Computed values

Within HISS, Ga3Al2PSb4 [#160] (remark: doubtful) is found to have a calculated band gap of 0.36 eV.
WB2 [R-3m] was studied in r2SCAN-L, where its density of states within about 0.2 eV of the Fermi level equals 0.309 states/eV per atom.